gaseous Ru(EtCp)Me, name: (ethylcyclopentadienyl)(methyl)ruthenium; ωB97M-V//ωB97X-D3(BJ) (remark: a ground state's spin is unsure); Ru 4d share of the extra electron's orbital in the relaxed anion: 65 %; C 2p share of the extra electron's orbital in the relaxed anion: 27 %; root-mean-square radius of the extra electron's orbital in the relaxed anion: 1.8 Å
gaseous RuO2H, name: hydridodioxoruthenium; ωB97M-V//ωB97X-D3(BJ); Ru 4d share of the extra electron's orbital in the relaxed anion: 63 %; Ru 5s share of the extra electron's orbital in the relaxed anion: 20 %; O 2p share of the extra electron's orbital in the relaxed anion: 11 %; H 1s share of the extra electron's orbital in the relaxed anion: 5 %; root-mean-square radius of the extra electron's orbital in the relaxed anion: 1.4 Å
gaseous Ru(CO)(CNMe), name: carbonyl(methyl isocyanide)ruthenium; ωB97M-V//ωB97X-D3(BJ); Ru 4d share of the extra electron's orbital in the relaxed anion: 49 %; C 2p share of the extra electron's orbital in the relaxed anion: 23 %; C 2s share of the extra electron's orbital in the relaxed anion: 8 %; share of the extra electron's orbital in the relaxed anion that lies outside the free atoms' occupied shells: 8 %; root-mean-square radius of the extra electron's orbital in the relaxed anion: 1.9 Å
gaseous RuI(CO)3, name: tricarbonyliodoruthenium; ωB97M-V//ωB97X-D3(BJ); Ru 4d share of the extra electron's orbital in the relaxed anion: 76 %; Ru 5s share of the extra electron's orbital in the relaxed anion: 10 %; C 2p share of the extra electron's orbital in the relaxed anion: 7 %; O 2p share of the extra electron's orbital in the relaxed anion: 5 %; root-mean-square radius of the extra electron's orbital in the relaxed anion: 1.4 Å
gaseous RuBr3, name: ruthenium tribromide; ωB97M-V//ωB97X-D3(BJ); Ru 4d share of the extra electron's orbital in the relaxed anion: 85 %; Ru 5s share of the extra electron's orbital in the relaxed anion: 10 %; Br 4p share of the extra electron's orbital in the relaxed anion: 4 %; root-mean-square radius of the extra electron's orbital in the relaxed anion: 1.2 Å
gaseous RuI(CO)4, name: tetracarbonyliodoruthenium; ωB97M-V//ωB97X-D3(BJ); Ru 4d share of the extra electron's orbital in the relaxed anion: 41 %; I 5p share of the extra electron's orbital in the relaxed anion: 20 %; C 2p share of the extra electron's orbital in the relaxed anion: 17 %; O 2p share of the extra electron's orbital in the relaxed anion: 10 %; C 2s share of the extra electron's orbital in the relaxed anion: 8 %; root-mean-square radius of the extra electron's orbital in the relaxed anion: 2.1 Å
gaseous Ru(OAc)3, name: tris(acetato)ruthenium; ωB97M-V//ωB97X-D3(BJ); Ru 4d share of the extra electron's orbital in the relaxed anion: 90 %; O 2p share of the extra electron's orbital in the relaxed anion: 7 %; root-mean-square radius of the extra electron's orbital in the relaxed anion: 1.2 Å
gaseous Ru(EtCp)(CO)2, name: dicarbonyl(ethylcyclopentadienyl)ruthenium; ωB97M-V//ωB97X-D3(BJ); Ru 4d share of the extra electron's orbital in the relaxed anion: 79 %; Ru 5s share of the extra electron's orbital in the relaxed anion: 11 %; C 2p share of the extra electron's orbital in the relaxed anion: 6 %; root-mean-square radius of the extra electron's orbital in the relaxed anion: 1.4 Å
gaseous RuMeCl, name: chloro(methyl)ruthenium; ωB97M-V//ωB97X-D3(BJ); Ru 4d share of the extra electron's orbital in the relaxed anion: 45 %; Ru 5s share of the extra electron's orbital in the relaxed anion: 42 %; C 2p share of the extra electron's orbital in the relaxed anion: 11 %; root-mean-square radius of the extra electron's orbital in the relaxed anion: 1.7 Å
gaseous Ru(dmae)2, name: bis(2-dimethylaminoethoxo)ruthenium; ωB97M-V//ωB97X-D3(BJ); Ru 4d share of the extra electron's orbital in the relaxed anion: 72 %; Ru 5s share of the extra electron's orbital in the relaxed anion: 18 %; root-mean-square radius of the extra electron's orbital in the relaxed anion: 1.7 Å
gaseous RuBr2(CO)3, name: dibromotricarbonylruthenium; ωB97M-V//ωB97X-D3(BJ); Ru 4d share of the extra electron's orbital in the relaxed anion: 45 %; C 2p share of the extra electron's orbital in the relaxed anion: 15 %; C 2s share of the extra electron's orbital in the relaxed anion: 14 %; Br 4p share of the extra electron's orbital in the relaxed anion: 13 %; O 2p share of the extra electron's orbital in the relaxed anion: 6 %; share of the extra electron's orbital in the relaxed anion that lies outside the free atoms' occupied shells: 6 %
gaseous RuMe(CO)2, name: dicarbonyl(methyl)ruthenium; ωB97M-V//ωB97X-D3(BJ); Ru 4d share of the extra electron's orbital in the relaxed anion: 74 %; Ru 5s share of the extra electron's orbital in the relaxed anion: 20 %; C 2p share of the extra electron's orbital in the relaxed anion: 4 %; root-mean-square radius of the extra electron's orbital in the relaxed anion: 1.4 Å
gaseous Ru(O)H2, name: dihydridooxoruthenium; ωB97M-V//ωB97X-D3(BJ); Ru 4d share of the extra electron's orbital in the relaxed anion: 81 %; Ru 5s share of the extra electron's orbital in the relaxed anion: 12 %; root-mean-square radius of the extra electron's orbital in the relaxed anion: 1.3 Å
gaseous Ru(acac)2(CO)2, name: bis(acetylacetonato)dicarbonylruthenium; ωB97M-V//ωB97X-D3(BJ); Ru 4d share of the extra electron's orbital in the relaxed anion: 66 %; O 2p share of the extra electron's orbital in the relaxed anion: 15 %; Ru 5s share of the extra electron's orbital in the relaxed anion: 6 %; C 2p share of the extra electron's orbital in the relaxed anion: 5 %; root-mean-square radius of the extra electron's orbital in the relaxed anion: 1.7 Å